Cobalt incorporated on the nickel sublattice (CoNi) in Ni3Si (Pm-3m) was studied in PBEsol on r²SCAN geometries, where its magnetic moment on the Co atom equals 0 μB.
Within LDA on rescaled PBEsol geometries, the Co impurity on the (111) surface of Cu (Fm-3m) (unreconstructed vicinal (557), A-type steps, 12.4 Å terraces, Co substituting for a step-edge Cu atom, one per 7.6 Å of step length) is found to have a magnetic moment on the Co atom of 1.4 μB.